Task: estimate the DFT (LDA) result for Se3Te5V2W2 [P3m1] (nonmagnetic calculation) (remark: doubtful).
Answer: electronic DOS in a window of about ±0.4 eV centered on the Fermi energy 0.510 states/eV per atom

Task: estimate the DFT (LDA) result for NaLiFe4O6 [P-3m1].
Answer: electronic DOS in a window of about ±0.4 eV centered on the Fermi energy 0.629 states/eV per atom, spin polarisation near the Fermi level -48.97 % and highest spin magnetic moment among all atomic sites 3.572 Bohr magnetons

Task: estimate the vdW-DF-C09 result for TaWB4 [P-6m2].
Answer: electronic DOS in a window of about ±0.4 eV centered on the Fermi energy 0.228 states/eV per atom

Q: What does DFT-PBE give for AsNb6P5 [Imm2]?
A: The electronic DOS in a window of about ±0.4 eV centered on the Fermi energy is 0.280 states/eV per atom.

Q: What does DFT-PBE give for Au2PdSn3 [R-3c]?
A: The electronic DOS in a window of about ±0.4 eV centered on the Fermi energy is 0.364 states/eV per atom.

Q: What does SCAN give for epsilon-AuSn2 (-1.5% biaxial strain parallel to (001))?
A: The electronic DOS in a window of about ±0.4 eV centered on the Fermi energy is 0.370 states/eV per atom.

Task: estimate the DFT-PBEsol result for ZrWMo2S8 [Pmm2] (remark: doubtful: the average over energy may be far from the value at the Fermi level itself, and can even change the other way).
Answer: electronic DOS in a window of about ±0.4 eV centered on the Fermi energy 0.306 states/eV per atom

Task: estimate the vdW-DF-cx result for Se4V3 [C2/m] (nonmagnetic calculation).
Answer: electronic DOS in a window of about ±0.4 eV centered on the Fermi energy 0.836 states/eV per atom

Task: estimate the DFT-PBEsol result for Co6FeNi7 [P4/mmm].
Answer: electronic DOS in a window of about ±0.4 eV centered on the Fermi energy 1.486 states/eV per atom, spin polarisation near the Fermi level -75.52 % and highest spin magnetic moment among all atomic sites 2.788 Bohr magnetons

Task: estimate the DFT-PBE result for CoPW [Pnma] (remark: doubtful: the average over energy may be far from the value at the Fermi level itself, and can even change the other way).
Answer: electronic DOS in a window of about ±0.4 eV centered on the Fermi energy 0.636 states/eV per atom

Q: What does DFT-PBE give for C8NbSi7 [P3m1]?
A: The electronic DOS in a window of about ±0.4 eV centered on the Fermi energy is 0.125 states/eV per atom.

Task: estimate the DFT (r2SCAN) result for Mo2NbSi8Ti [Pm].
Answer: electronic DOS in a window of about ±0.4 eV centered on the Fermi energy 0.463 states/eV per atom

Task: estimate the TPSS result for Ni2MoWSi8 [C222].
Answer: electronic DOS in a window of about ±0.4 eV centered on the Fermi energy 0.659 states/eV per atom

Task: estimate the LAK result for C2SiV [P3m1] (in the unit cell of NbSiC2).
Answer: electronic DOS in a window of about ±0.4 eV centered on the Fermi energy 0.367 states/eV per atom

Task: estimate the DFT (LDA) result for Al2HfTa [P3m1].
Answer: electronic DOS in a window of about ±0.4 eV centered on the Fermi energy 0.812 states/eV per atom

Q: What does DFT (r2SCAN) give for Fe5CuSe6 [R-3]?
A: The electronic DOS in a window of about ±0.4 eV centered on the Fermi energy is 0.834 states/eV per atom, the spin polarisation near the Fermi level is -30.66 % and the highest spin magnetic moment among all atomic sites is 3.000 Bohr magnetons.

Task: estimate the PBE+D3(BJ) result for As3B4Bi5In4 [Pmm2].
Answer: electronic DOS in a window of about ±0.4 eV centered on the Fermi energy 0.374 states/eV per atom

Task: estimate the DFT (LDA) result for Se8Sn3Ta [P2/m] (-1% biaxial strain parallel to (010)).
Answer: electronic DOS in a window of about ±0.4 eV centered on the Fermi energy 0.239 states/eV per atom

Task: estimate the GFN1-xTB (tight binding) result for TaMo3S8 [P-6m2] (+4.5% biaxial strain in the (0001) plane, other dimensions held) (remark: doubtful: it relaxed to a cell whose proportions differ from the given one's by over 8%).
Answer: electronic DOS in a window of about ±0.4 eV centered on the Fermi energy 0.250 states/eV per atom, elastic strain energy 40.41 meV per atom and average of the two in-plane principal stresses (tension taken as positive) 7.436 GPa

Task: estimate the PBEsol+D3(BJ) result for Ba [I4/mmm].
Answer: electronic DOS in a window of about ±0.4 eV centered on the Fermi energy 1.365 states/eV per atom, G_VRH 7.32 GPa, Young's modulus E in the Hill approximation 17.59 GPa, ΔE vs. BCC -6.61 meV per atom and Poisson's ratio (Hill) 0.201
As measured, Ba (Im-3m) has a Young's modulus of 12.7 GPa (293 K, low reliability). As measured, Ba (bcc, Im-3m) has a shear modulus of 4.86 GPa (298 K, annealed) and a Poisson's ratio of 0.28 (polycrystal, derived from measured elastic moduli).

Q: What does DFT-PBEsol give for Cr4MgO8 [F-43m] (magnetic moments reversed on every other (001) plane) (remark: doubtful)?
A: The electronic DOS in a window of about ±0.4 eV centered on the Fermi energy is 0.628 states/eV per atom.

Q: What does PW91 give for Co7Ge4 [P-6m2]?
A: The electronic DOS in a window of about ±0.4 eV centered on the Fermi energy is 1.063 states/eV per atom, the spin polarisation near the Fermi level is -30.07 % and the highest spin magnetic moment among all atomic sites is 0.997 Bohr magnetons.

Task: estimate the DFT (r2SCAN) result for MnRu3 [P4/mmm] (on the lattice of MnNi3).
Answer: electronic DOS in a window of about ±0.4 eV centered on the Fermi energy 0.807 states/eV per atom and highest spin magnetic moment among all atomic sites 2.241 Bohr magnetons

Q: What does DFT-PBE give for HfSi2Zr [Pmn2_1]?
A: The electronic DOS in a window of about ±0.4 eV centered on the Fermi energy is 0.290 states/eV per atom.

Task: estimate the DFT-PBEsol result for TaVN2 [P-6] (+1.5% uniaxial strain along [1-100], other dimensions held) (remark: doubtful).
Answer: electronic DOS in a window of about ±0.4 eV centered on the Fermi energy 0.319 states/eV per atom

Q: What does PW91 give for HfMo4N6Zr [C2/m] (in the unit cell of HfZrTi4N6)?
A: The electronic DOS in a window of about ±0.4 eV centered on the Fermi energy is 0.546 states/eV per atom.

Q: What does vdW-DF give for S3Se5Ti3W [Pm]?
A: The electronic DOS in a window of about ±0.4 eV centered on the Fermi energy is 0.481 states/eV per atom.

Q: What does optB88-vdW give for MnMo6Se8 [R-3] (remark: doubtful)?
A: The electronic DOS in a window of about ±0.4 eV centered on the Fermi energy is 0.454 states/eV per atom and the spin polarisation near the Fermi level is 13.27 %.

Task: estimate the DFT-PBEsol result for Ge3PbSi2 [Cm] (biaxially strained by +2.25% in the (100) plane, cell otherwise fixed).
Answer: electronic DOS in a window of about ±0.4 eV centered on the Fermi energy 0.136 states/eV per atom, elastic strain energy 10.35 meV per atom and average of the two in-plane principal stresses (tension taken as positive) 2.883 GPa

Q: What does vdW-DF2 give for Li4TaIr3O8 [R-3m]?
A: The electronic DOS in a window of about ±0.4 eV centered on the Fermi energy is 0.319 states/eV per atom, the spin polarisation near the Fermi level is 63.29 % and the highest spin magnetic moment among all atomic sites is 0.491 Bohr magnetons.

Q: What does GFN1-xTB (tight binding) give for WNb3S8 [P-6m2] (+1% biaxial strain in the (0001) plane)?
A: The electronic DOS in a window of about ±0.4 eV centered on the Fermi energy is 0.727 states/eV per atom, the elastic strain energy is 1.914 meV per atom and the average of the two in-plane principal stresses (tension taken as positive) is 1.560 GPa.

Q: What does DFT (LDA) give for Co4GeSi3 [P2_1] (pressurized to 5 GPa)?
A: The electronic DOS in a window of about ±0.4 eV centered on the Fermi energy is 0.381 states/eV per atom.